First-principles data

1. bare rutile TiO2(110), ordered monolayer of the carboxylic acid C5H10O2 (R-COOH → RCOO* + H*, R = butyl, H* on a surface anion): rev-vdW-DF2 (remark: not checked against measurements; sensitive to the slab's thickness; a small difference, which magnifies errors; at one density or more, not every molecule is bonded to the surface; at one density or more, protons moved, so the layer isn't quite the equation's product) reaction energy ΔEr per molecule inserted into the monolayer (from 3.49 to 5.23 molecules/nm², negative if downhill) -1.0 eV